First-principles data

bare Co(0001) slab, surface Co atom (bonded to H and 9 Co, and to B of the adsorbate; level with the adsorbate-free surface's top heavy atom; one of 2 alike) beside reacted B2H6 (split into B2H5 (on Co) and H (on Co)), coverage 1.19 per nm²; RPBE ΔSCF on r2SCAN+rVV10 geometries (remark: its lab check passed, but had no case like this; other products may be lower; about the mean of a spin-split line); Co 2p3/2 core-level shift with respect to the substrate line: 0.00 eV
(111)-oriented CoSi2 with a bare surface ending in the atomic planes Si, Co, Si, surface Co atom (bonded to 7 Si, and to Co of the adsorbate; 0.7 Å below the adsorbate-free surface's top heavy atom) beside reacted Co(CO)3(NO) (split into C2CoNO3 (on Co and Si) and CO (on Co)), coverage 0.91 per nm²; PBEsol ΔSCF on r2SCAN+rVV10 geometries (remark: its lab check passed, but had no case like this; other products may be lower); Co 2p3/2 core-level shift with respect to the substrate line: -0.22 eV